Simulation summary

| compound | space group | case | theory | remark | result |
|---|---|---|---|---|---|
| a 4-atom Zn cluster on bare ZrN(100) | - | lowest form found, unreacted with the surface | r2SCAN+rVV10 | this method missed its lab check | Eb/n relative to isolated adatoms (positive = attractive) 0.29 eV; reaction energy for cluster(N) → cluster(N−1) + isolated adatom, all adsorbed 0.60 eV; excess energy per atom relative to the bulk metal 0.46 eV; Eb/n relative to isolated gas-phase atoms (positive = bound) 1.22 eV; energy cost of dividing into two surface-bound clusters with 2 and 2 atoms 0.60 eV |
| wurtzite cadmium sulfide | - | palladium in an interstitial position (Pd_i) | r2SCAN+rVV10 | the spin is unsure; a lower state may be missing | number of unpaired spins in charge state +2 2; number of unpaired spins in charge state +1 1; number of unpaired spins in charge state 0 0.0; μ_Pd in the PAW sphere at defect charge state q = +2 0.97 μB; μ_Pd in the PAW sphere at defect charge state q = +1 0.45 μB |
| an interstitial O2 molecule in amorphous InGaZnO4 of low density (4.75 g/cm³) | - | - | DD-PBE0 | a learned potential made the glass; not checked against measurements, and a related check on crystals missed | std. dev. of the (0/-2) CTL over sites bordering voids 0.17 eV; std. dev. of the (0/-1) CTL over sites bordering voids 0.26 eV; std. dev. of the (-1/-2) CTL over sites bordering voids 0.18 eV |
| In-Ga-Zn oxide (amorphous, 4:1:1 metal atomic ratio) | - | O atom (bonded to 3 In and 1 Zn; 3.57 Å from the defect) at interstitial H (charge +1; as a hydroxyl; nearest metals In at 2.5 Å, In at 2.5 Å, In at 2.8 Å, In at 3.0 Å and In at 3.3 Å) | LAK on r2SCAN geometries | such values missed their lab check; a learned potential made the glass | nuclear quadrupole coupling constant C_Q of ¹⁷O -2.23 MHz |
| Cl adatom on Au(111) | - | - | RPBE | the same calculation in r2SCAN+rVV10 missed its lab check on barriers | surface migration energy by the hopping mechanism, easiest direction 0.041 eV |
| reaction Ni(CH3N(CH3)CH2CHN(CH3)CH3)Cl2* → NiCl2* + CH3N(CH3)CH2CHN(CH3)CH3* on Ni/Si-terminated NiSi(010) (axes b < a < c) | - | - | rev-vdW-DF2 | this method missed its lab check; further bonds break past the saddle | activation energy from the adsorbed reactant 0.13 eV |
| grain-boundary diffusion of O in the Σ9 (221)[1-10] symmetric tilt boundary of bcc W | - | - | DFT-PBEsol | the same calculation in r2SCAN missed its lab check | segregation energy from the W lattice interior, most stable bulk site as reference (negative = stable segregation) -3.47 eV |
| Si(100)-(2×1) with H-saturated dimers (1 H on each dimer Si) | - | one impact of a neutral 25 eV Kr atom, incident along the surface normal, aim point 0.1 Å from the topmost Si, trajectory 0.58 Å from H (1.4 Å above the top) and 0.10 Å from a top Si, T = 0 K, at peak force on the projectile | RPBE on r2SCAN geometries | not checked against measurements; one trajectory, not a mean | P.E. w.r.t. the resting slab and a non-interacting projectile 9.17 eV |
| amorphous SiO2 with 4.1 OH groups/nm² | - | C atom (in C2H5OSi; bonded to 2 H, O and C) of the adsorbed product of the step O-H* + (O)2Si(OEt)2* → (O)3Si(OEt)* + EtOH (earlier: Si(OEt)4 binds at O-H and loses OEt as EtOH, then the grafted group loses OEt as EtOH to another O-H), adsorption density 0.69 nm⁻² | r2SCAN ΔSCF on r2SCAN+rVV10 geometries | not checked against measurements; one small patch, and a learned potential made the glass; the surface is metastable, as it has a lower form; the product may have lower forms | C 1s BE shift vs. the C bonded to C, O and 2 H in tetraethoxysilane vapour 0.00 eV; initial-state part of the C 1s shift (relative to C bonded to 2 H, O and C in gaseous Si(OEt)4) 0.48 eV; final-state (screening) part of the C 1s shift (relative to C bonded to 2 H, O and C in gaseous Si(OEt)4) -0.48 eV |
| fluorite calcium fluoride | - | bromine hopping between interstitial positions, path: the lowest for long-range travel within one plane, charge -1 | DFT-r2SCAN | not checked against measurements | minimum eigenvalue of ΔPij = Pij(saddle) − ⟨Pij(ground state)⟩, averaged over orientations, P being the elastic dipole tensor (positive for expansion) -7.4 eV; second-largest eigenvalue of the migration dipole tensor P_sad − ⟨Pgs⟩, ground state averaged over its orientations, positive sign for dilation -6.9 eV; largest principal value of the saddle-point elastic dipole tensor relative to the orientationally averaged ground-state dipole tensor (positive for lattice expansion) 4.0 eV |
| amorphous In-Ga-Zn oxide (In:Ga:Zn = 1:1:4) | - | Zn atom (bonded to 4 O; 3.96 Å from the defect) at an O vacancy (charge 0; the missing O was bonded to 1 In and 2 Zn; nearest metals Zn at 1.6 Å, Zn at 1.7 Å, In at 1.8 Å, Zn at 2.8 Å and In at 3.0 Å) | DFT-r2SCAN | not checked against measurements; a learned potential made the glass; with the core hole its sign may differ | ΔEB(Zn 1s, initial state) with respect to the pristine-film Zn average -0.08 eV; Zn 1s binding energy shift in the initial-state approximation, relative to the same atom without the defect -0.15 eV |
| amorphous In-Ga-O with In:Ga = 1:1 | - | O atom (bonded to 2 In and 1 Ga; 2.68 Å from the defect) at an O vacancy holding one H (charge -1; as H on metal; the missing O was bonded to 1 In and 2 Ga; nearest metals Ga at 1.7 Å, In at 2.0 Å, Ga at 3.0 Å, Ga at 3.5 Å and Ga at 3.5 Å) | DFT-r2SCAN | not checked against measurements; a learned potential made the glass; it may ionize in a larger cell; metals trap two of the electrons, and in HSE06 such forms are almost never as stable as charge +1; includes a lasting rearrangement of the glass; without the cell's charged background, about 0.2 eV higher per unit of positive charge; with the core hole its sign may differ | ΔEB(O 1s, initial state) with respect to the pristine-film O average 0.32 eV; O 1s binding energy shift in the initial-state approximation, relative to the same atom without the defect 0.31 eV |
| shorted metal/ferroelectric/metal capacitor with P4mm PbTiO3 (001) on SrO-ended SrRuO3(001) (bottom) and under SrO-ended SrMoO3(001) (top) | - | 17 cation planes thick, ending in TiO2, cubic perovskite SrRuO3 and cubic perovskite SrMoO3 strained to fit the film, abrupt single-domain model, polarized away from the top interface, reached by spontaneous reversal from the opposite polarity, at the interface that the polarization points away from | r2SCAN+rVV10 | not checked against measurements | interlayer spacing between the last cation layer of the film and the first electrode layer 2.09 Å; rumpling of the electrode's first atomic plane 0.33 Å; QTAIM charge per unit area on the closer half of the electrode 3.23 e/nm²; average net charge on the film's outermost oxygen atoms from Bader analysis -1.29 e; max. height of film O above the film's terminating cation layer 0.28 Å |
| YAl3N4 | Cm | rhenium dopant on an yttrium site (ReY), ordered alloy | DD-RSH-CAM | - | PL band width W(300 K) for hole capture by the +1 state 0.58 eV |
| In vacancy near the interface of HfO2 on In-terminated InAs(001) | - | at a depth of 0.2 Å in InAs from interface 2 with HfO2, bottom InAs(001) face with cation termination, site with bonds to 2 As and 3 O | DFT-HSE06 | one site in one model; one charge is only metastable; includes a wider rearrangement of the stack; the defect moves or rebonds away from this site; this method missed its lab check | ET,vert(-2→-1) − EV(InAs) 0.35 eV; reorganization energy in the final charge state, q = -2 → -1 0.33 eV; ΔQ = (Σ mi ΔR_i²)^½ between charge states -1 and -2 5.6 amu^½ Å |
| amorphous In-Ga oxide (In:Ga = 1:2) | - | O atom (bonded to 1 In and 2 Ga at 1.88 to 2.26 Å), defect-free, quenched sample 7 | LAK on r2SCAN geometries | such values missed their lab check; a learned potential made the glass; the sign means little, as η is near 1 | nuclear quadrupole coupling constant C_Q of ¹⁷O -4.14 MHz |
| reaction Mo(PhMe)2(g) + chd(g) → Mo(s) + cyclo[CH2CH2CH2CH2CHCH](g) + 7/3 C6H6(g) | - | chd: 1,3-cyclohexadiene | RPBE//rev-vdW-DF2 | this method missed its lab check, putting depositions too far uphill | electronic energy of reaction -2.12 eV; ΔrG at 200 °C, pi = 1 bar for every gas -2.97 eV; ΔrG at 300 °C, pi = 1 bar for every gas -3.14 eV; ΔrG at 400 °C, pi = 1 bar for every gas -3.31 eV |
| metathesis reaction TaF5 + SiCl(CH3)3 → TaClF4 + SiF(CH3)3 in the gas phase | - | - | transition-state theory with Eckart tunneling on ωB97M-V//ωB97X-D3(BJ) | not checked against measurements | common logarithm of the limiting high-pressure reaction probability per collision at 100 °C -8.8; common logarithm of the limiting high-pressure reaction probability per collision at 200 °C -8.1; common logarithm of the limiting high-pressure reaction probability per collision at 300 °C -7.6; common logarithm of the limiting high-pressure reaction probability per collision at 400 °C -7.3 |
| α-AlF3(01-12) with an added AlF3 monomer | - | reaction Al(N2H4)2* + 3 F* → AlF3(N2H4)2(g) at the added Al atom (originally bonded to 5 F), surface unit cell of 1.92 nm² | RPBE//r2SCAN+rVV10 | not checked against measurements; a state may be metastable | desorption energy (E_des) of the etch product 2.26 eV |
| m-zirconia | - | complex formed by a scandium dopant on a zirconium site and a tantalum dopant on a zirconium site (ScZr–TaZr), charge -1, spin 1/2, about C1 symmetry, nucleus: Sc with 7 O at 2.07 to 2.36 Å, part of the defect, 3.27 Å from the atom with the most spin | r2SCAN on HSE06 geometries | transition-metal guests' couplings missed their lab check | isotropic ⁴⁵Sc hyperfine coupling constant A_iso 2.88 MHz; b(⁴⁵Sc) (where A∥ = a + 2b) 0.49 MHz |
| As dangling bond (backed by two Ga) with added SH near the interface of Al2O3 on As-terminated GaAs(001) | - | at a depth of 0.7 Å in GaAs, measured from interface 1 between its upper As-terminated (001) face and Al2O3 | TASK | one site in one model; shallow levels aren't counted; a lower structure may be missing; the passivant doesn't stay bonded at the defect; the defect moves or rebonds away from this site | equilibrium defect charge state across the full band gap of GaAs 0.00 e |
| adsorbate-free AlN(10-10) | - | ordered monolayer of the sulfonic acid C6H6O3S (R-SO3H → RSO3* + H*, R = phenyl, H* on a surface anion), packing density 4.32 molecules/nm², 2 per supercell | BEEF-vdW on rev-vdW-DF2 geometries | not checked against measurements | energy of reaction per attached molecule starting from the unfunctionalised substrate and the gas (negative if downhill) -4.29 eV |
| hydroxylated (001) face of anatase-phase TiO2 bearing 4.7 terminal OH groups per square nanometer | - | C atom (bonded to H and 2 C; one of 5 alike) of intact adsorbed aniline, adsorption density 0.78 nm⁻² | r2SCAN ΔSCF on r2SCAN+rVV10 geometries | the real surface's full reconstruction is left out | C 1s BE (vs. E_vac of the adsorbate-free surface, one-point calibration to experiment) 289.91 eV |
| reaction Co(CH3CH(CH3)NC(CH2)NCH(CH3)CH3)(iPr-amd)* → Co(iPr-amd)* + CH3CH(CH3)NC(CH2)NCH(CH3)CH3* on Co/Si-terminated CoSi2(110) | - | iPr-amd: N,N'-diisopropylacetamidinate | RPBE//rev-vdW-DF2 | this method puts whole depositions too far uphill | reaction energy with each species adsorbed separately -2.26 eV |